formula	system	theory	remark	result
substrate-free HfO2 film with a thickness of 8 cation layers, cut parallel to the (101) plane of the polar Pca21 crystal	polar axis along c, 3 HF adsorbed on each surface per 36 Å² cell	r²SCAN on r²SCAN+rVV10 geometries	not checked against measurements	parent-crystal ΔE vs. bulk monoclinic (P21/c) 61.7 meV per cation
isolated slab with 3 metal-atom layers built from bulk P42/nmc Hf0.5Zr0.5O2 in the (101) orientation	indexed with a = 3.6 Å, b = 3.6 Å, c = 5.2 Å, alternating Hf/Zr layers, no adsorbates	r²SCAN+rVV10	not checked against measurements	parent-crystal ΔE vs. bulk monoclinic (P21/c) 94.9 meV per cation
substrate-free ZrO2 film with a thickness of 5 cation layers, cut parallel to the (111) plane of the polar Pca21 crystal	polar axis: c, in-plane lattice: relaxed, reference area: as cut, adsorbates: none	r²SCAN+rVV10	not checked against measurements	parent-crystal ΔE vs. bulk monoclinic (P21/c) 34.8 meV per cation; electron potential energy in vacuum outside the positive polar surface minus that outside the negative one -1.57 eV